DFT results

## Y3ScCu4 in Im-3m
LDA results
density of states within about 0.4 eV of the Fermi level: 0.722 states/eV per atom

## (111) Cu3Au-type AuAg3 surface, film 9.6 angstroms in thickness
PBE results
remark: doubtful
density of states within about 0.2 eV of the Fermi level: 0.235 states/eV per atom

## rutile NiF2 in P4_2/mnm
PBEsol results
remark: not the ground state
lattice constant a: 4.619 Å
lattice constant c: 3.073 Å
measured: a = 4.651, c = 3.084 Å (tetragonal)

## WAl12 in Im-3, neutral W-on-Al antisite, 26-atom cell
PBE results
density of states within about 0.4 eV of the Fermi level: 0.387 states/eV per atom